According to DD-RSH-CAM, substitutional vanadium on the Ta site in B-tantalum pentoxide has a 0–0 transition energy for hole capture starting from charge state -2 of 3.35 eV, a dFC (hole capture, initial charge state -2) of 1.36 eV, an avg. phonon energy (h⁺ capture at q = -2) of 84 meV, a S (Huang–Rhys, lower bound) for h⁺ capture at q = -2 of 16.2, a ΔEb (classical, nonradiative hole capture, q = -2) of 0.72 eV and a luminescence band maximum for radiative capture of a hole by the defect with charge -2 of 1.99 eV.
According to r2SCAN with HSE06 band edges, substitutional Nb on the Zr site in Ca2HfZrO6 in P2_1/c (remark: further charges may be stable) has a 0–0 transition energy for hole capture starting from charge state 0 of 4.54 eV.
At the r2SCAN with HSE06 band edges level, W on Te's site in BaW2TeO9 in P21 shows a 0–0 transition energy for hole capture starting from charge state +1 of 3.41 eV, a dFC (hole capture, initial charge state +1) of 0.94 eV, an avg. phonon energy (h⁺ capture at q = +1) of 72 meV, a ΔEb (classical, nonradiative hole capture, q = +1) of 1.61 eV, a luminescence band maximum for radiative capture of a hole by the defect with charge +1 of 2.46 eV and a luminescence band width at 300 K for capture of a hole by the defect with charge +1 of 0.65 eV.
According to r2SCAN with HSE06 band edges, V on Na's site in Na2BeB2O5 in C2/c has a zero-phonon line energy E_ZPL for capture of an electron by the defect with charge +2 of 4.22 eV.
At the r2SCAN with HSE06 band edges level, interstitial Si in La4SiO8 in Pnma (remark: further charges may be stable) shows a zero-phonon line energy E_ZPL for capture of an electron by the defect with charge +3 of 2.96 eV.
At the HSE06 level, interstitial O in tetragonal BaTiO3 in P4mm (remark: further charges may be stable; By its imaginary polar vibration the perfect crystal would distort at 0 K, and these numbers are for the undistorted form) shows a zero-phonon line energy E_ZPL for capture of an electron by the defect with charge +1 of 2.68 eV, a lattice relaxation energy for electron capture by the +1 charge state of 1.16 eV, a mean phonon energy of the q → q − 1 electron-capture transition with q = +1 of 111 meV, a lower bound on the Huang–Rhys factor S for electron capture in charge state +1 of 10.5, a classical electron capture barrier for charge state +1 of 0.50 eV and an emission maximum assuming radiative electron capture by a center of charge +1 of 1.52 eV.
At the HSE06 level, a Se antisite on the In site in chalcopyrite copper indium diselenide in I-42d shows a 0–0 transition energy for hole capture starting from charge state -1 of 0.49 eV, a dFC (hole capture, initial charge state -1) of 0.23 eV, an avg. phonon energy (h⁺ capture at q = -1) of 13 meV and a ΔEb (classical, nonradiative hole capture, q = -1) of 0.07 eV.
According to r2SCAN with HSE06 band edges, substitutional Ni on the Ta site in natrotantite (Na2Ta4O11) (at (0.36, 0, 0.25) on a 18e lattice site) (remark: further charges may be stable) has a 0–0 transition energy for hole capture starting from charge state -3 of 2.52 eV, a dFC (hole capture, initial charge state -3) of 0.89 eV, an avg. phonon energy (h⁺ capture at q = -3) of 73 meV, a S (Huang–Rhys, lower bound) for h⁺ capture at q = -3 of 12.1, a ΔEb (classical, nonradiative hole capture, q = -3) of 0.75 eV and a luminescence band maximum for radiative capture of a hole by the defect with charge -3 of 1.63 eV.
According to r2SCAN with HSE06 band edges, substitutional C on the O site in rock-salt barium oxide in Fm-3m (remark: further charges may be stable) has a 0–0 transition energy for hole capture starting from charge state +2 of 1.70 eV, a dFC (hole capture, initial charge state +2) of 0.83 eV, an avg. phonon energy (h⁺ capture at q = +2) of 107 meV, a S (Huang–Rhys, lower bound) for h⁺ capture at q = +2 of 7.8, a ΔEb (classical, nonradiative hole capture, q = +2) of 0.22 eV and a luminescence band maximum for radiative capture of a hole by the defect with charge +2 of 0.86 eV.
According to r2SCAN with HSE06 band edges, substitutional C on the O site in Bi2(SO4)(TeO3)2 in C2/c (8f site, fractional coordinates 0.2, 0.39, 0.01) (remark: further charges may be stable) has a 0–0 transition energy for hole capture starting from charge state -2 of 2.48 eV, a dFC (hole capture, initial charge state -2) of 1.08 eV, an avg. phonon energy (h⁺ capture at q = -2) of 34 meV, a S (Huang–Rhys, lower bound) for h⁺ capture at q = -2 of 31.6, a ΔEb (classical, nonradiative hole capture, q = -2) of 0.45 eV and a luminescence band maximum for radiative capture of a hole by the defect with charge -2 of 1.40 eV.
According to DD-RSH-CAM, a Sb antisite on the Al site in Al8SbAs7 in F-43m (at (0.62, 0.62, 0.62) on a 16e lattice site) (remark: further charges may be stable) has a zero-phonon line energy E_ZPL for capture of an electron by the defect with charge +2 of 1.10 eV, a lattice relaxation energy for electron capture by the +2 charge state of 0.21 eV, a mean phonon energy of the q → q − 1 electron-capture transition with q = +2 of 31 meV, an emission maximum assuming radiative electron capture by a center of charge +2 of 0.88 eV and a photoluminescence linewidth at 300 K for recombination of a conduction-band electron with the defect in charge state +2 of 0.26 eV.
According to r2SCAN with HSE06 band edges, substitutional Mn on the Hf site in HfSnO4 in Cmmm (remark: further charges may be stable) has a 0–0 transition energy for hole capture starting from charge state -1 of 2.76 eV, a dFC (hole capture, initial charge state -1) of 0.91 eV, an avg. phonon energy (h⁺ capture at q = -1) of 68 meV, a S (Huang–Rhys, lower bound) for h⁺ capture at q = -1 of 13.4, a ΔEb (classical, nonradiative hole capture, q = -1) of 0.93 eV and a luminescence band maximum for radiative capture of a hole by the defect with charge -1 of 1.84 eV.
According to r2SCAN with HSE06 band edges, a Sb antisite on the Na site in NaBa4Sb3O12 in Im-3m (remark: further charges may be stable) has a zero-phonon line energy E_ZPL for capture of an electron by the defect with charge +3 of 1.85 eV, a lattice relaxation energy for electron capture by the +3 charge state of 0.51 eV, a mean phonon energy of the q → q − 1 electron-capture transition with q = +3 of 56 meV, an emission maximum assuming radiative electron capture by a center of charge +3 of 1.35 eV and a photoluminescence linewidth at 300 K for recombination of a conduction-band electron with the defect in charge state +3 of 0.45 eV.
At the HSE06 level, Ni on Ge's site in zinc-blende GeSi in F-43m (remark: further charges may be stable) shows a zero-phonon line energy E_ZPL for capture of an electron by the defect with charge 0 of 0.63 eV, a lattice relaxation energy for electron capture by the 0 charge state of 0.19 eV, a mean phonon energy of the q → q − 1 electron-capture transition with q = 0 of 31 meV, an emission maximum assuming radiative electron capture by a center of charge 0 of 0.43 eV and a photoluminescence linewidth at 300 K for recombination of a conduction-band electron with the defect in charge state 0 of 0.25 eV.
According to r2SCAN with HSE06 band edges, substitutional C on the O site in triclinic silver dimolybdate (crystallographic site 2i, (x, y, z) = (0.14, 0.75, 0.84)) has a 0–0 transition energy for hole capture starting from charge state +3 of 1.55 eV, a dFC (hole capture, initial charge state +3) of 0.69 eV, an avg. phonon energy (h⁺ capture at q = +3) of 51 meV, a ΔEb (classical, nonradiative hole capture, q = +3) of 0.26 eV, a luminescence band maximum for radiative capture of a hole by the defect with charge +3 of 0.85 eV and a luminescence band width at 300 K for capture of a hole by the defect with charge +3 of 0.51 eV.
According to HSE06, H in an interstitial position in zinc-blende boron arsenide has a 0–0 transition energy for hole capture starting from charge state -1 of 1.03 eV, a dFC (hole capture, initial charge state -1) of 0.56 eV, a luminescence band maximum for radiative capture of a hole by the defect with charge -1 of 0.47 eV and a luminescence band width at 300 K for capture of a hole by the defect with charge -1 of 0.42 eV.
At the r2SCAN with HSE06 band edges level, substitutional Cl on the O site in SrAs2O6 in P-31m (remark: further charges may be stable) shows a 0–0 transition energy for hole capture starting from charge state -1 of 4.37 eV, a dFC (hole capture, initial charge state -1) of 1.47 eV, an avg. phonon energy (h⁺ capture at q = -1) of 55 meV, a S (Huang–Rhys, lower bound) for h⁺ capture at q = -1 of 26.5, a ΔEb (classical, nonradiative hole capture, q = -1) of 1.43 eV and a luminescence band maximum for radiative capture of a hole by the defect with charge -1 of 2.90 eV.
According to r2SCAN with HSE06 band edges, a vanadium antisite on the Mg site in CuMgVO4 in Cmcm (remark: further charges may be stable) has a 0–0 transition energy for hole capture starting from charge state 0 of 1.43 eV, a dFC (hole capture, initial charge state 0) of 0.34 eV, an avg. phonon energy (h⁺ capture at q = 0) of 64 meV, a luminescence band maximum for radiative capture of a hole by the defect with charge 0 of 1.09 eV and a luminescence band width at 300 K for capture of a hole by the defect with charge 0 of 0.38 eV.
At the r2SCAN with HSE06 band edges level, substitutional Cr on the Hf site in HfZr3O8 in I-42m shows a zero-phonon line energy E_ZPL for capture of an electron by the defect with charge 0 of 3.18 eV, a lattice relaxation energy for electron capture by the 0 charge state of 1.81 eV, a mean phonon energy of the q → q − 1 electron-capture transition with q = 0 of 55 meV, a lower bound on the Huang–Rhys factor S for electron capture in charge state 0 of 32.9, a classical electron capture barrier for charge state 0 of 0.26 eV and an emission maximum assuming radiative electron capture by a center of charge 0 of 1.38 eV.
At the r2SCAN with HSE06 band edges level, Hf on Al's site in alpha-Al2O3 in R-3c shows a 0–0 transition energy for hole capture starting from charge state 0 of 6.82 eV, a dFC (hole capture, initial charge state 0) of 1.12 eV, an avg. phonon energy (h⁺ capture at q = 0) of 89 meV, a S (Huang–Rhys, lower bound) for h⁺ capture at q = 0 of 12.5, a ΔEb (classical, nonradiative hole capture, q = 0) of 7.28 eV and a luminescence band maximum for radiative capture of a hole by the defect with charge 0 of 5.70 eV.
At the r2SCAN with HSE06 band edges level, a W antisite on the La site in α-La2W2O9 (crystallographic site 2i, (x, y, z) = (0.12, 0.41, 0.27)) shows a 0–0 transition energy for hole capture starting from charge state +2 of 3.36 eV, a dFC (hole capture, initial charge state +2) of 1.07 eV, an avg. phonon energy (h⁺ capture at q = +2) of 75 meV, a S (Huang–Rhys, lower bound) for h⁺ capture at q = +2 of 14.4, a ΔEb (classical, nonradiative hole capture, q = +2) of 1.22 eV and a luminescence band maximum for radiative capture of a hole by the defect with charge +2 of 2.29 eV.
According to r2SCAN with HSE06 band edges, interstitial Ga in Ca6GaN5 in P6_3/mcm (remark: further charges may be stable) has a 0–0 transition energy for hole capture starting from charge state +2 of 0.82 eV.
At the r2SCAN with HSE06 band edges level, O vacancy in CaCrO4 in I41/amd (remark: further charges may be stable) shows a zero-phonon line energy E_ZPL for capture of an electron by the defect with charge +2 of 1.86 eV.
At the r2SCAN with HSE06 band edges level, Te on Sb's site in BaSbO2Cl in Cmcm (remark: further charges may be stable) shows a 0–0 transition energy for hole capture starting from charge state -1 of 2.65 eV, a dFC (hole capture, initial charge state -1) of 1.64 eV, an avg. phonon energy (h⁺ capture at q = -1) of 29 meV, a S (Huang–Rhys, lower bound) for h⁺ capture at q = -1 of 55.8, a ΔEb (classical, nonradiative hole capture, q = -1) of 0.15 eV and a luminescence band maximum for radiative capture of a hole by the defect with charge -1 of 1.00 eV.
According to r2SCAN with HSE06 band edges, W on Nb's site in Ba2LaNbO6 in C2/m (remark: further charges may be stable) has a 0–0 transition energy for hole capture starting from charge state 0 of 3.73 eV, a dFC (hole capture, initial charge state 0) of 0.90 eV, an avg. phonon energy (h⁺ capture at q = 0) of 82 meV, a S (Huang–Rhys, lower bound) for h⁺ capture at q = 0 of 11.1, a ΔEb (classical, nonradiative hole capture, q = 0) of 2.20 eV and a luminescence band maximum for radiative capture of a hole by the defect with charge 0 of 2.82 eV.
According to r2SCAN with HSE06 band edges, substitutional C on the O site in Bi10Mo3O24 in C2 (4c lattice site at (0.18, 0.14, 0.84) in reduced coordinates) (remark: further charges may be stable) has a zero-phonon line energy E_ZPL for capture of an electron by the defect with charge -1 of 2.01 eV, a lattice relaxation energy for electron capture by the -1 charge state of 0.72 eV, a mean phonon energy of the q → q − 1 electron-capture transition with q = -1 of 59 meV, a lower bound on the Huang–Rhys factor S for electron capture in charge state -1 of 12.1, a classical electron capture barrier for charge state -1 of 0.59 eV and an emission maximum assuming radiative electron capture by a center of charge -1 of 1.30 eV.
At the r2SCAN with HSE06 band edges level, interstitial Ca in CaSeO4 (calcium selenate) in I4_1/a (remark: further charges may be stable) shows a 0–0 transition energy for hole capture starting from charge state 0 of 3.32 eV, a dFC (hole capture, initial charge state 0) of 1.41 eV, an avg. phonon energy (h⁺ capture at q = 0) of 42 meV, a S (Huang–Rhys, lower bound) for h⁺ capture at q = 0 of 33.8, a ΔEb (classical, nonradiative hole capture, q = 0) of 0.64 eV and a luminescence band maximum for radiative capture of a hole by the defect with charge 0 of 1.90 eV.
According to r2SCAN with HSE06 band edges, an Al antisite on the As site in Ca3Al2As4 in C2/c (8f site, fractional coordinates 0.11, 0.33, 0.48) has a zero-phonon line energy E_ZPL for capture of an electron by the defect with charge 0 of 1.12 eV, a lattice relaxation energy for electron capture by the 0 charge state of 0.36 eV, a mean phonon energy of the q → q − 1 electron-capture transition with q = 0 of 27 meV, a lower bound on the Huang–Rhys factor S for electron capture in charge state 0 of 13.2, a classical electron capture barrier for charge state 0 of 0.41 eV and an emission maximum assuming radiative electron capture by a center of charge 0 of 0.76 eV.
At the r2SCAN with HSE06 band edges level, a vanadium antisite on the Y site in YVO4 (yttrium orthovanadate) in Cmcm shows a 0–0 transition energy for hole capture starting from charge state 0 of 2.75 eV, a dFC (hole capture, initial charge state 0) of 0.83 eV, an avg. phonon energy (h⁺ capture at q = 0) of 89 meV, a luminescence band maximum for radiative capture of a hole by the defect with charge 0 of 1.91 eV and a luminescence band width at 300 K for capture of a hole by the defect with charge 0 of 0.66 eV.
According to r2SCAN with HSE06 band edges, interstitial Nb in fergusonite yttrium niobate has a zero-phonon line energy E_ZPL for capture of an electron by the defect with charge +5 of 2.63 eV, a lattice relaxation energy for electron capture by the +5 charge state of 0.76 eV, a mean phonon energy of the q → q − 1 electron-capture transition with q = +5 of 61 meV, a lower bound on the Huang–Rhys factor S for electron capture in charge state +5 of 12.4, a classical electron capture barrier for charge state +5 of 1.15 eV and an emission maximum assuming radiative electron capture by a center of charge +5 of 1.87 eV.
At the r2SCAN with HSE06 band edges level, substitutional W on the Nb site in double perovskite Sr2DyNbO6 shows a 0–0 transition energy for hole capture starting from charge state 0 of 4.16 eV, a dFC (hole capture, initial charge state 0) of 0.89 eV, an avg. phonon energy (h⁺ capture at q = 0) of 82 meV, a S (Huang–Rhys, lower bound) for h⁺ capture at q = 0 of 10.9, a ΔEb (classical, nonradiative hole capture, q = 0) of 2.98 eV and a luminescence band maximum for radiative capture of a hole by the defect with charge 0 of 3.27 eV.
At the r2SCAN with HSE06 band edges level, substitutional Cr on the Mg site in Mg4TiN4 in P-1 (crystallographic site 2i, (x, y, z) = (0.25, 0.74, 0.5)) shows a 0–0 transition energy for hole capture starting from charge state +1 of 1.41 eV, a dFC (hole capture, initial charge state +1) of 0.64 eV, an avg. phonon energy (h⁺ capture at q = +1) of 64 meV, a S (Huang–Rhys, lower bound) for h⁺ capture at q = +1 of 10.0, a ΔEb (classical, nonradiative hole capture, q = +1) of 0.23 eV and a luminescence band maximum for radiative capture of a hole by the defect with charge +1 of 0.77 eV.